PBEsol run on tetragonal ZrAl₃, +2% biaxial strain parallel to (001), zero out-of-plane strain finished: mean distance to the nearest neighbour = 2.875 Å, shortest distance from Al to its first shell of neighbours = 2.874 Å, longest distance from Al to its first shell of neighbours = 3.042 Å
r2SCAN+rVV10 run on Co₄AgCu₃ (space group No. 139) finished: magnetic moment = 0.93 μB per atom
rev-vdW-DF2 run on BaSn₃O₄ (space group No. 8), keeping the PbSn₃O₄ lattice finished: calculated band gap = 0.80 eV
CHGNet 0.3.0 (machine-learned potential) run on Ti₄CN₃ (space group No. 65), (001) plane strained biaxially by -2% finished: energy relative to the unstrained cell = 8.049 meV/atom, mean in-plane stress, positive in tension = -6.840 GPa
PBEsol run on Sr2RuSnO6 (space group I4/m) finished: density of states within about 0.2 eV of the Fermi level = 0.491 states/eV per atom, spin polarisation near the Fermi level = -99.64 %, largest spin moment on one atom = 1.050 μB
PBEsol run on ScAlN₂ (space group No. 166) finished: density = 4.252 g/cm³, mean distance to the nearest neighbour = 2.111 Å, lattice constant a = 3.033 Å, lattice constant c = 14.70 Å, mean distance from the Al site to its 6 nearest neighbours = 2.084 Å
LDA run on HgZnS₂ (space group No. 156), (0001) plane strained biaxially by -2.4% finished: calculated smallest direct gap = 0.409 eV
PBE+D3(BJ) run on Al₅P₄As (space group No. 44), -1% uniaxial strain parallel to [100] finished: hole mass (harmonic mean over directions) = 0.432 m_e
PBEsol+D3 run on Cd₂SSe (space group No. 115), -2% uniaxial strain parallel to [100] finished: volume = 25.9 Å³ per atom
PBEsol run on In₃Ga₂P₅ (space group No. 160), (0001) plane strained biaxially by -4.5% finished: calculated band gap = 0.59 eV
PBEsol run on AuFe (space group No. 166) finished: formation energy = 0.27 eV per atom
r2SCAN run on CoAg (space group No. 187) finished: magnetic moment = 0.93 μB per atom
PBEsol run on LaAgO₃ (space group No. 221) (remark: doubtful) finished: density of states within about 0.2 eV of the Fermi level = 0.174 states/eV per atom
rev-vdW-DF2 run on Si₄C₃Ge (space group No. 156) finished: volume = 13.4 Å³ per atom
r2SCAN run on AgCu₂In (space group No. 216) finished: density of states within about 0.2 eV of the Fermi level = 0.257 states/eV per atom, mean Fermi velocity = 13.39 10⁵ m/s
PBEsol run on MnTa2NbO8 (space group Imm2) (remark: not the ground state) finished: density = 7.645 g/cm³, mean distance to the nearest neighbour = 1.985 Å, lattice constant a = 6.705 Å, lattice constant b = 6.717 Å, lattice constant c = 6.151 Å, mean distance from the Mn site to its 6 nearest neighbours = 2.093 Å